First-principles data

## BaCuTeF (space group P4/nmm)
PET-MAD-S 1.6 (machine-learned potential) results
lowest optical phonon at the zone centre (negative if imaginary): 28.11 cm⁻¹